First-principles data

crystal & symmetry & method & result \\
\hline
CaHfTeO$_{6}$ & P$\bar{3}$1c, trigonal & r2SCAN meta-GGA & in-plane (ab) electron effective mass 0.56 m₀; electron effective mass along c 1.8 m₀ \\
Ge$_{2}$VO$_{6}$ & P2$_{1}$/c, monoclinic & r²SCAN+U & m$_{e}$* along b 2.6 m₀; electron effective mass along c 5.0 m₀; electron effective mass m* parallel to the reciprocal axis a* 11 m₀ \\
La5InTe8 & I-4 & r²SCAN+rVV10 & in-plane (ab) electron effective mass 0.65 m₀; electron effective mass along c 0.95 m₀ \\
stannite Cu$_{2}$HgSiTe$_{4}$ & - & r²SCAN+rVV10 & in-plane (ab) electron effective mass 0.13 m₀; electron effective mass along c 0.26 m₀ \\
UNp$_{2}$O$_{6}$ & Immm, orthorhombic & r2SCAN meta-GGA & electron effective mass along c 5.1 m₀; m$_{e}$* along b 5.6 m₀; electron effective mass along [100] 10 m₀ \\
TmTb3Li4Se8 & R-3m, rhombohedral & r2SCAN meta-GGA & in-plane (ab) electron effective mass 0.47 m₀; electron effective mass along c 0.60 m₀ \\
LaSc(PO$_{4}$)$_{2}$ & P$\bar{3}$m1, trigonal & r2SCAN meta-GGA & in-plane (ab) electron effective mass 2.7 m₀; electron effective mass along c 3.8 m₀ \\
Sr$_{2}$Zr$_{3}$O$_{8}$ & C2/m, monoclinic & r2SCAN meta-GGA & electron effective mass along a direction 6° from [001] 0.80 m₀; m$_{e}$* along b 1.5 m₀; electron mass in a direction 6° away from the perpendicular to the b–c plane 3.3 m₀ \\